Task: estimate the HSE06-D3(BJ)//r2SCAN+rVV10 result for the reaction Mo(cht)(CO)2* + H2 → Mo(cht)(CO)2(H2) (which leaves the surface) on β-Si3N4(0001) with 6.0 OH and 6.0 NH per nm², carrying the product of Mo(cht)(CO)3 → Mo(cht)(CO)2* + CO (1.50 nm² supercell) (remark: not checked against measurements; the precursor's own reaction is doubtful; the slab has a lower form).
Answer: activation barrier (from the adsorbed state) 0.65 eV, transition-state energy (relative to the separated reactants) 0.56 eV, reaction energy (from the separated reactants to the adsorbed products) 0.04 eV, reaction energy (from the separated reactants to the separated products) 0.74 eV and desorption energy of the gaseous product 0.70 eV

Task: estimate the HSE06-D3(BJ)//r2SCAN+rVV10 result for the reaction O-[C10H23Si]* + Ru(EtCp)2 → O-Ru(EtCp)* + [C10H23Si]EtCp (Ru(EtCp)2 = bis(ethylcyclopentadienyl)ruthenium) at a full inhibitor layer of (dimethylamino)dimethyl(octyl)silane (bound by SiMe2(nOct)(NMe2) + H* → SiC10H23* + C2H7N; 2.8 per nm²) on a-SiO2 with a surface OH coverage of 4.1 per nm² (1.45 nm² supercell) (remark: not checked against measurements; a structure isn't fully relaxed; from a constrained structure, not a true saddle; one patch of a glass that a learned potential made; the slab has a lower form).
Answer: transition-state energy (relative to the separated reactants) 4.77 eV and activation barrier (from the adsorbed state) 5.85 eV

Q: What does transition-state theory on rev-vdW-DF2//r2SCAN+rVV10 give for the reaction AlCl3 → AlCl* + Cl* + Cl* (in which further bonds part too) on clean Mo(110) surface (A = 1.12 nm², P = 10 Pa) (remark: this method missed its lab check on sticking probabilities; other bonds change too; the saddle may be that of another motion; with estimated vibrations)?
A: The log10 of the net rate per site in s⁻¹, ignoring competing reactions (150 °C) is 4.3, the log10 of the net rate per site in s⁻¹, ignoring competing reactions (250 °C) is 4.3, the log10 of the net rate per site in s⁻¹, ignoring competing reactions (350 °C) is 4.3 and the log10 of the net rate per site in s⁻¹, ignoring competing reactions (450 °C) is 4.2.

Q: What does r2SCAN+rVV10 give for the reaction WF6 → WF5* + F* on clean W(110) surface (1.13 nm² supercell) (remark: this method missed its lab check on barriers; a lower, reacted state exists)?
A: The activation barrier (from the adsorbed state) is 0.09 eV.

Q: What does HSE06-D3(BJ)//r2SCAN+rVV10 give for the reaction C6H11O* + H2 → C6H12O + H* at a full inhibitor layer of 3-hexyne (bound by hexyne + H* → C6H11*; 2.8 per nm²) on wurtzite-type CoO(0001) surface with a bridging OH coverage of 5.7 nm⁻² (model of the native oxide of Co) (1.40 nm² supercell) (remark: r2SCAN+rVV10 missed its lab check on layers' densities and losses)?
A: The activation barrier (from the adsorbed state) is 0.98 eV, the transition-state energy (relative to the separated reactants) is 0.92 eV, the reaction energy (from the separated reactants to the adsorbed products) is 0.86 eV, the reaction energy (from the separated reactants to the separated products) is 1.82 eV, the reaction energy (from the separated reactants to the separated products, with the surface annealed) is 1.46 eV and the desorption energy of the gaseous product is 0.96 eV.

Task: estimate the transition-state theory on rev-vdW-DF2//r2SCAN+rVV10 result for bis(ethylcyclopentadienyl)ruthenium adsorbed on a full inhibitor layer of butanethiol (bound by BuSH → C4H9S* + H*; 2.5 per nm²) on clean (100) surface of TiC (1.21 nm² supercell) (remark: not checked against measurements; with estimated vibrations).
Answer: Arrhenius activation energy of molecular desorption (250 °C) 0.81 eV, log10 of the rate constant of molecular desorption in s⁻¹ (150 °C) 8.5, log10 of the rate constant of molecular desorption in s⁻¹ (250 °C) 10.4 and log10 of the rate constant of molecular desorption in s⁻¹ (350 °C) 11.6

Task: estimate the transition-state theory on optB88-vdW//r2SCAN+rVV10 result for tetrakis(dimethylamido)molybdenum adsorbed on a-HfO2 with a surface OH coverage of 6.7 per nm² (A = 1.19 nm², P = 10 Pa) (remark: not checked against measurements; a structure isn't fully relaxed; one patch of a glass that a learned potential made).
Answer: log10 of the equilibrium fractional coverage by the intact molecule, ignoring reactions (250 °C) -7.2

Q: What does HSE06-D3(BJ)//r2SCAN+rVV10 give for the reaction MoOCl3* + H2 → MoHOCl2* + HCl on AlN(0001) surface (3/4 ML NH2 + 1/4 ML NH3 atop Al) bearing N-MoOCl3* formed from N-H* and MoOCl4 with release of HCl (1.00 nm² supercell) (remark: not checked against measurements; the polar slab has an unscreened field; the precursor's own reaction is doubtful)?
A: The reaction energy (from the separated reactants to the adsorbed products) is 0.31 eV, the reaction energy (from the separated reactants to the separated products) is 0.71 eV and the desorption energy of the gaseous product is 0.40 eV.

Task: estimate the transition-state theory on rev-vdW-DF2//r2SCAN+rVV10 result for the reaction HfCp(OMe)3 → Hf(C5H5)(OMe)2* + OMe* (HfCp(OMe)3 = (cyclopentadienyl)trimethoxohafnium) at a full inhibitor layer of acetic acid (bound by AcOH → C2H3O2* + ½ H2; 6.7 per nm²), less one molecule per cell, on clean Cu(111) surface (A = 1.48 nm², P = 10 Pa) (remark: not checked against measurements; the inhibitors move aside, over an unknown barrier; the product can fall back, so it assumes a further step that takes 1 s; with estimated vibrations).
Answer: log10 of the net rate per site in s⁻¹, ignoring competing reactions (150 °C) -11.4, log10 of the net rate per site in s⁻¹, ignoring competing reactions (250 °C) -11.8 and log10 of the net rate per site in s⁻¹, ignoring competing reactions (350 °C) -12.5

Q: What does r2SCAN+rVV10 give for the reaction O-H* + MoCl5 → O-MoCl4* + HCl at a full inhibitor layer of trimethoxy(propyl)silane (bound by Si(nPr)(OMe)3 + H* → SiC5H13O2* + CH4O; 1.6 per nm²), less one molecule per cell, on a-Ta2O5 with a surface OH coverage of 4.7 per nm² (1.27 nm² supercell) (remark: not checked against measurements; one patch of a glass that a learned potential made; the slab has a lower form)?
A: The transition-state energy (relative to the separated reactants) is -0.91 eV, the activation barrier (from the adsorbed state) is 0.50 eV, the shift of the transition-state energy by the inhibitor (inhibited less uninhibited surface, each at its best site) is 1.24 eV, the reaction energy (from the separated reactants to the adsorbed products) is -1.45 eV and the reaction energy (from the separated reactants to the separated products) is -1.21 eV.

Q: What does transition-state theory on rev-vdW-DF2//r2SCAN+rVV10 give for the reaction MoCl5 → MoCl4* + Cl* at a full inhibitor layer of (dimethylamino)trimethylsilane (bound by SiMe3(NMe2) → SiC5H14N* + ½ H2; 1.9 per nm²), less one molecule per cell, on clean Ir(111) surface (A = 1.59 nm², P = 10 Pa) (remark: not checked against measurements; with estimated vibrations)?
A: The Arrhenius activation energy of the reaction from the adsorbed state (400 °C) is 0.33 eV, the log10 of the rate constant of the reaction from the adsorbed state in s⁻¹ (400 °C) is 10.8, the log10 of the reverse rate constant in s⁻¹ (400 °C) is 10.1 and the log10 of the forward rate per site in s⁻¹, ignoring the reverse reaction (400 °C) is 4.1.

Q: What does transition-state theory on optB88-vdW//r2SCAN+rVV10 give for H2 adsorbed on TiN(111), with a full layer of O in the places of the next N, and H on one O in three, carrying the product of O-H* + MoOCl4 → O-MoOCl3* + HCl (0.93 nm² cell, gas at 10 Pa) (remark: not checked against measurements; the precursor's own reaction is doubtful)?
A: The log10 of the equilibrium fractional coverage by the intact molecule, ignoring reactions (250 °C) is -7.3.

Task: estimate the r2SCAN+rVV10 result for pentakis(dimethylamido)tantalum adsorbed on a full inhibitor layer of aniline (bound by aniline → C6H6N* + ½ H2; 3.9 per nm²) on clean c-TaN(100), distorted (1.54 nm² supercell) (remark: its electronic state is in doubt; the ideal slab's distortion is peculiar to this cell).
Answer: shortest distance from the molecule's Ta to an inhibitor's H 3.11 Å, height of the precursor's Ta above the undisturbed layer's top heavy atom 3.8 Å and net Bader charge of the adsorbed molecule 0.01 e

Q: What does transition-state theory on r2SCAN+rVV10 give for bis(ethylcyclopentadienyl)ruthenium adsorbed on a full inhibitor layer of acetic acid (bound by AcOH + OH* → C2H3O2* + H2O; 3.8 per nm²), less one molecule per cell, on Ru(0001) surface covered by disordered RuO2 with 3.8 OH/nm² (Ru native-oxide model) (1.57 nm² supercell) (remark: not checked against measurements; a better pose may have been missed; one patch of a glass that a learned potential made; the reference layer relaxed to a lower form; with estimated vibrations)?
A: The Arrhenius activation energy of molecular desorption (250 °C) is 0.88 eV, the log10 of the prefactor of molecular desorption in s⁻¹ (250 °C) is 18.2, the log10 of the rate constant of molecular desorption in s⁻¹ (150 °C) is 7.7, the log10 of the rate constant of molecular desorption in s⁻¹ (250 °C) is 9.8 and the log10 of the rate constant of molecular desorption in s⁻¹ (350 °C) is 11.1.

Task: estimate the r2SCAN+rVV10 result for RuO4 adsorbed on hydroxylated hexagonal La2O3(0001), with 10.0 OH per nm² (1.20 nm² cell) (remark: not checked against measurements; an electron probably moves on adsorption; its electronic state is in doubt; the slab has a lower form; the surface has many forms, and lower ones may exist).
Answer: molecular adsorption energy (negative if bound) -1.07 eV

Task: estimate the transition-state theory on HSE06-D3(BJ)//r2SCAN+rVV10 result for the reaction O-H* + Hf(OtBu)4 → O-Hf(OtBu)3* + tBuOH (Hf(OtBu)4 = tetrakis(tert-butoxo)hafnium) on a-Si2N2O with mixed termination (1.7 NH2 + 3.4 OH + 3.4 NH per nm²) (A = 1.18 nm², P = 10 Pa) (remark: r2SCAN+rVV10 missed its lab check on sticking probabilities; a lower, reacted state exists; crowded by its periodic images; its edge-sharing tetrahedra may be unusually reactive; one patch of a glass that a learned potential made; the slab has a lower form).
Answer: log10 of the net rate per site in s⁻¹, ignoring competing reactions (150 °C) 4.1, log10 of the net rate per site in s⁻¹, ignoring competing reactions (250 °C) 3.4, log10 of the net rate per site in s⁻¹, ignoring competing reactions (350 °C) 1.9 and log10 of the net rate per site in s⁻¹, ignoring competing reactions (450 °C) 0.9

Q: What does transition-state theory on HSE06-D3(BJ)//r2SCAN+rVV10 give for bis(cyclopentadienyl)ruthenium adsorbed on a-InGaZnO4 with a surface OH coverage of 6.9 per nm² (A = 1.16 nm², P = 10 Pa) (remark: not checked against measurements; one patch of a glass that a learned potential made; the slab has a lower form)?
A: The log10 of the equilibrium fractional coverage by the intact molecule, ignoring reactions (250 °C) is -3.0.

Q: What does r2SCAN+rVV10 give for the reaction Hf(NMe2)4 → C8H23HfN4* + H* (by C-H scission; Hf(NMe2)4 = tetrakis(dimethylamido)hafnium) at a full inhibitor layer of 1,3-diisopropylimidazol-2-ylidene (bound by IiPr → C9H15N2* + ½ H2; 1.9 per nm²), less one molecule per cell, on bare Ru(0001) (1.57 nm² cell) (remark: not checked against measurements; the top may be a constrained point on the way into the layer)?
A: The transition-state energy (relative to the separated reactants) is -0.92 eV and the shift of the transition-state energy by the inhibitor (inhibited less uninhibited surface, each at its best site) is 2.65 eV.

Task: estimate the r2SCAN+rVV10 result for bis(cyclopentadienyl)ruthenium adsorbed on Si(100)-(2×1), with one OH and one H on each dimer, and every OH on the same side of the row (1.18 nm² cell) (remark: not checked against measurements).
Answer: molecular adsorption energy (negative if bound) -0.88 eV

Task: estimate the optB88-vdW//r2SCAN+rVV10 result for the reaction Ru(dmpd)* + H2 → RuH(dmpd)* + H* (with that H on an atom that held the fragment) on Cu2O(100) with 5.6 bridging OH per nm² (a model of copper's native oxide), carrying the product of O-H* + Ru(dmpd)2 → O-Ru(dmpd)* + Hdmpd (1.43 nm² supercell) (remark: not checked against measurements; a higher saddle may lie on the way; an unconfirmed saddle; the precursor's own reaction is doubtful; the reference surface relaxed to a lower form).
Answer: transition-state energy (relative to the separated reactants) 0.79 eV

Q: What does HSE06-D3(BJ)//r2SCAN+rVV10 give for the reaction MoOF3* + H2 → MoHF3(OH)* on native W oxide modelled as amorphous WO3 at an OH density of 4.1 nm⁻², after the reaction O-H* + MoOF4 → O-MoOF3* + HF (1.46 nm² supercell) (remark: not checked against measurements; from a constrained structure, not a true saddle; one patch of a glass that a learned potential made; the precursor's own reaction is doubtful)?
A: The activation barrier (from the adsorbed state) is 2.22 eV and the transition-state energy (relative to the separated reactants) is 2.20 eV.

Task: estimate the optB88-vdW//r2SCAN+rVV10 result for the reaction Hf(NEtMe)4 → Hf(NEtMe)3* + NEtMe* (Hf(NEtMe)4 = tetrakis(ethylmethylamido)hafnium) on bare W-terminated (0001) surface of WC (0.88 nm² supercell) (remark: not checked against measurements).
Answer: reaction energy (from the separated reactants to the adsorbed products) -2.87 eV

Q: What does transition-state theory on rev-vdW-DF2//r2SCAN+rVV10 give for the reaction MoO2Cl2 → MoO2Cl* + Cl* at a full inhibitor layer of acetic acid (bound by AcOH → C2H3O2* + ½ H2; 7.2 per nm²) on clean Pt(111) surface (A = 1.67 nm², P = 10 Pa) (remark: not checked against measurements; an inhibitor lifts off the surface, over an unknown barrier; from a constrained structure, not a true saddle; includes a rearrangement of the surface; the inhibitors move aside, over an unknown barrier; the product can fall back, so it assumes a further step that takes 1 s; the top may be a constrained point on the way into the layer; with estimated vibrations)?
A: The log10 of the net rate per site in s⁻¹, ignoring competing reactions (250 °C) is -9.7, the log10 of the net rate per site in s⁻¹, ignoring competing reactions (400 °C) is -9.7 and the log10 of the net rate per site in s⁻¹, ignoring competing reactions (550 °C) is -10.3.

Q: What does HSE06-D3(BJ)//r2SCAN+rVV10 give for the reaction O-[C6H12BO2]* + MoO2Cl2 → O-MoOCl2(O[C6H12BO2])* at a full inhibitor layer of pinacolborane (bound by HBpin + H* → BC6H12O2* + H2; 2.7 per nm²), less one molecule per cell, on amorphous Al2O3 with 7.2 OH per nm² (1.11 nm² cell) (remark: not checked against measurements; one patch of a glass that a learned potential made; the slab has a lower form)?
A: The transition-state energy (relative to the separated reactants) is 0.71 eV, the activation barrier (from the adsorbed state) is 2.35 eV and the reaction energy (from the separated reactants to the adsorbed products) is -0.31 eV.

Task: estimate the transition-state theory on r2SCAN+rVV10 result for the reaction Mo(NMe2)3* + H2 → MoH(NMe2)2* + HNMe2 on amorphous MoO3 with 4.1 OH per nm² (a model of molybdenum's native oxide), carrying the product of O-H* + Mo(NMe2)4 → O-Mo(NMe2)3* + HNMe2 (A = 1.46 nm², P = 10 Pa) (remark: not checked against measurements; a spin crossing wasn't calculated; a structure isn't fully relaxed; includes a rearrangement of the surface; its electronic state is in doubt; one patch of a glass that a learned potential made; the precursor's own reaction is doubtful).
Answer: log10 of the net rate per site in s⁻¹, ignoring competing reactions (150 °C) -9.8, log10 of the net rate per site in s⁻¹, ignoring competing reactions (250 °C) -7.5, log10 of the net rate per site in s⁻¹, ignoring competing reactions (350 °C) -6.0 and log10 of the net rate per site in s⁻¹, ignoring competing reactions (450 °C) -4.9

Q: What does optB88-vdW//r2SCAN+rVV10 give for MoOCl4 adsorbed on bare Rh(111) (0.99 nm² cell) (remark: not checked against measurements; a lower, reacted state exists; its electronic state is in doubt; r2SCAN+rVV10's magnetism here may be an artefact)?
A: The molecular adsorption energy (negative if bound) is -3.22 eV.